low-density non-crystalline InGaZnO₄ (mass density 5.24 g/cm³), In atom (with a share of the trapped electrons; neighbours O at 2.04 and 2.19 Å; nearest metal In at 2.86 Å; 1.75 Å from the defect) at an O vacancy (charge 0; the missing O was bonded to 2 In and 2 Zn; nearest metals In at 1.8 Å, In at 2.2 Å, Zn at 2.5 Å and Zn at 2.6 Å) | r2SCAN meta-GGA (remark: such values missed their lab check, which had only other elements; a learned potential made the glass; the sign means little, as η is near 1) | quadrupole coupling C_Q of ¹¹⁵In: -515 MHz | field-gradient asymmetry η: 0.98